Simulation summary

CH₂NC adsorbed on the Ru(0001) surface | optB88-vdW//rev-vdW-DF2 (remark: the same calculation in rev-vdW-DF2 missed its lab check) | formation energy relative to CH₄(g), NH₃(g) and H₂(g) 2.54 eV